Computed values

rev-vdW-DF2 predicts that Cp adsorbed on Rh(111) has a shortest bond from adsorbate C to surface Rh of 2.12 Å and a longest C-C bond length within the adsorbate of 1.48 Å.